Simulation summary

DFT-PBEsol predicts that MgCd$_7$SSe$_7$ (space group P3m1, #156) has a calculated E$_g$^dir of 0.674 eV.
N12 predicts that MgTi2W (space group P4/mmm) has an elastic constant C$_{13}$ of 73.07 GPa, an elastic constant C$_{33}$ of 97.01 GPa, an elastic constant C$_{44}$ of 43.50 GPa, a Voigt-Reuss-Hill Poisson ratio ν$_{VRH}$ of 0.311, a polycrystalline longitudinal sound velocity of 4.672 km/s and a polycrystalline shear wave velocity of 2.447 km/s.